Computed values

| compound | space group | case | functional | remark | result |
|---|---|---|---|---|---|
| c-In₂O₃ | - | substitutional Cu on the In site, In site type: 6 × O at mean 2.18 Å, spin polarization 3 μB at q = +1 and 2 μB at q = 0 | HSE06 | the spin is unsure; such values missed their lab check | energy of the effective phonon mode at charge +1, 1D configuration coordinate for the +1/0 transition 24 meV; lattice relaxation energy in charge state 0, starting from the relaxed structure of charge state +1 1.04 eV; electron–phonon coupling strength (Huang–Rhys factor) in charge state 0, from the geometry of charge state +1 29; energy of the effective phonon mode at charge 0, 1D configuration coordinate for the +1/0 transition 32 meV; emission linewidth at 0 K for electron capture by the +1 charge state 0.47 eV |
| CH₂C(CH₂)CHO* → CH₂C(CH₂)CO* + H* on Ru(0001) | - | - | harmonic transition-state theory on optB88-vdW//rev-vdW-DF2 | the same calculation in rev-vdW-DF2 missed its lab check on barriers | decadic logarithm of the forward rate coefficient in s⁻¹ at 200 °C 9.9; decadic logarithm of the forward rate coefficient in s⁻¹ at 300 °C 10.5; decadic logarithm of the forward rate coefficient in s⁻¹ at 400 °C 10.9; 300 °C reverse rate constant per site at unit coverages, log10(k/s⁻¹) 8.5 |
| ZnO | P63mc | inversion domain boundary of the type IDB* on (11-20), repeated every 29 Å | HSE06 on r²SCAN geometries | not checked against measurements | calculated reference band gap, defect-free bulk 2.544 eV |
| gas-phase reaction SnCl4(py) → SnCl4 + pyridine | - | py: pyridine | a collision-limit estimate on CCSD(T)//PBE0-D3(BJ) | not checked against measurements | log₁₀ of the upper-bound high-pressure-limit rate coefficient in s⁻¹ at 200 °C 10.9; log₁₀ of the upper-bound high-pressure-limit rate coefficient in s⁻¹ at 300 °C 12.1; log₁₀ of the upper-bound high-pressure-limit rate coefficient in s⁻¹ at 400 °C 13.0 |
| rutile SnO₂ | P4₂/mnm, #136 | substitutional C on the O site, charge -1, spin 1/2, about C2v symmetry, nucleus: O with 3 Sn at 2.04 to 2.11 Å, 3.0 Å from the atom with the most spin, mean of 4 alike | r²SCAN on HSE06 geometries | in a test radical the isotropic part was over 25% off the all-electron value | ¹⁷O Fermi contact term -1.42 MHz; oxygen-17 anisotropic hyperfine constant b, defined by A∥ = a + 2b -1.63 MHz |
| SiFCH₃_ads on iridium (111) | - | - | rev-vdW-DF2 | - | shortest Si–Ir bond length between adsorbate and surface 2.37 Å; d_C–H of the adsorbed species 1.10 Å; d_C–Si of the adsorbed species 1.87 Å; d_Si–F of the adsorbed species 1.63 Å |
| Al-terminated θ-CuAl2(110) / 7 atomic planes of Ta-terminated rock-salt TaN(111) / Al-terminated θ-CuAl2(110) junction | - | lowest layer named first, shared in-plane supercell holding 3:7:3 surface cells, peak strain 2.1%, angle between close-packed rows across the lower interface 17°, across the upper 17° | PBEsol | the same calculation in r2SCAN missed its lab check; an idealized interface; a lower structure may exist | Wa, TaN/overlying CuAl₂ interface 2.99 J m-2 |
| gas-phase reaction La(NMe2)3 + H2O → La(NMe2)2(OH) + HNMe2 | - | - | PBE0-D3(BJ)//ωB97M-V | not checked against measurements; the saddle lies below the separated products; the reactants first form a complex; a lower saddle may have been missed; the barrier from the reactants' complex may be much higher | enthalpy of activation, ΔH‡, at T = 298 K for a single step, with separated reactants as the zero of enthalpy -77.0 kJ mol⁻¹ |
| C54 TiSi2(001) with 8.3 C atoms per nm², deposited at random and annealed | - | mean of 2 samples, 157 Å² surface cell, with a the shortest axis and c the longest | r²SCAN | the bare face reconstructs in this cell | mean Si-C bond length between added atoms and substrate 1.86 Å; mean Ti-C bond length between added atoms and substrate 2.28 Å |
| gaseous ZrBr3 | - | name: zirconium tribromide | ωB97X-D3(BJ) | - | net Hirshfeld charge on the Zr atom 0.48 e; Hirshfeld partial charge on each bromine atom -0.16 e; Zr Hirshfeld spin population 0.96; Hirshfeld atomic spin population of each Br 0.01 |
| RuAl(110) with 4.0 fluorine atoms per square nanometre on the terrace | - | etch step *AlF + *F → AlF2(g) (the Al is an adatom, and takes F from the terrace), surface area of 1.00 nm² per cell | r²SCAN+rVV10 | not checked against measurements; r2SCAN+rVV10's magnetism here may be an artefact; the open-shell product is less sure | ΔEr for forming the separated products 3.00 eV |
| gas-phase reaction BF3 + H2S → BF2(SH) + HF | - | - | transition-state theory on r²SCAN-D4//PBE0-D3(BJ) | not checked against measurements; the barrier from the reactants' complex may be much higher | log10 k_eff (s⁻¹) per molecule at 100 Pa co-reactant pressure and 200 °C -8.7; log10 k_eff (s⁻¹) per molecule at 100 Pa co-reactant pressure and 300 °C -6.6; log10 k_eff (s⁻¹) per molecule at 100 Pa co-reactant pressure and 400 °C -5.2 |